Compound; Symmetry; Case; Method; Remark; Surface energy γ [J m⁻²]
Sc6As5Se(0 1 0) surface; C2/m, #12; 17.2 Å slab; PET-MAD-S 1.6 (machine-learned potential); -; 1.6
NaCaP(1 1 0) surface; F-43m, #216; 14.2 Å slab; PBEsol; -; 0.6
SrCeN2; R-3m; (11-20) surface, 10.8 Å film; r²SCAN+D3(BJ); -; 1.5
SrAg3Ga2(1 1 0) surface; C2/m, #12; 12.4 Å slab; HSE12s; doubtful: it includes the strain energy of another functional's geometry; 0.8
SrCuBi; R3m; (11-20) surface, 6.9 Å film; r²SCAN; -; 0.7
Pd2Sn3; P63/mmc; (0001) surface, 19.5 Å film; HSE06; doubtful: it includes the strain energy of another functional's geometry; 0.9
Hf4SbAsP2(11-20) surface; P-6m2, #187; 7.4 Å slab; rev-vdW-DF2; doubtful: it includes the strain energy of another functional's geometry; 1.8
Pd3Sb2(0 1 0) surface; Ibam, #72; 16.3 Å slab; MACE-MPA-0 (machine-learned potential); -; 0.4
Zr5RuCo4; P4/mmm; (110) surface, 6.7 Å film; r²SCAN; -; 2.1
VCo2Ga; Fm-3m; (110) surface, 6.0 Å film; PBEsol; -; 2.3
TiSi (titanium monosilicide); Cmcm, #63; (0 1 0) slab, 14.0 Å slab; r²SCAN; -; 2.1
YScCSe(11-20) surface; R3m, #160; 3.6 Å slab; LDA; doubtful: it includes the strain energy of another functional's geometry; 1.3
Ag7Cu3(1 1 0) surface; P4/mmm, #123; 8.1 Å slab; r²SCAN+rVV10; doubtful: it includes the strain energy of another functional's geometry; 1.4
Tl2ZnF4(1 0 0) surface; I4/mmm, #139; 4.1 Å slab; LDA; -; 0.4
Pd8Te(1 1 0) surface; I4/mmm, #139; 11.7 Å slab; HSE06; doubtful: it includes the strain energy of another functional's geometry; 1.5
LaFeCN; P4/nmm; (100) surface, 3.6 Å film; HSE06; doubtful: it includes the strain energy of another functional's geometry; 1.7